Compound & Space group & Theory & Result \\
\hline
Mg$_5$Au$_2$Ge & #55 & DFT-r2SCAN & width of hyperbolic range 0.00 eV; mean interband ε2 from 800 to 2500 nm 52 \\
BaAuBi & #194 & r2SCAN+rVV10 & energy of formation -0.92 eV per atom \\